We ran HSE06 on Al2Ga3N3As2 (space group C2) and found that its mixing enthalpy with respect to C2 Al5N3As2 and C2 Ga5N3As2 is -36.45 meV per atom.